First-principles data

## C6H4N8O3 in #15
r2SCAN+rVV10 results
average QTAIM atomic volume of C: 7.6 Å3
average QTAIM atomic volume of H: 2.9 Å3
average QTAIM atomic volume of O: 11.2 Å3
average QTAIM atomic volume of N: 15.1 Å3